DFT results

| Compound | System | Functional | e²qQ/h for ⁶⁹Ga [MHz] | η_EFG | net spin within the atom's Voronoi cell [electrons] | Site-projected net spin of s character (PAW sphere) [electrons] | N_p↑ − N_p↓ in the atom's PAW sphere [electrons] | Integrated d spin density inside the atomic PAW sphere [electrons] |
|---|---|---|---|---|---|---|---|---|
| gallium nitride | complex formed by a gallium vacancy and scandium on the gallium site, charge 0, spin 3/2, about Cs symmetry, nucleus: Ga with 4 N at 1.92 to 1.94 Å, 3.9 Å from the atom with the most spin, mean of 2 alike | HSE06 | 12.1 | 0.27 | -0.005 | -0.005 | -0.010 | 0.008 |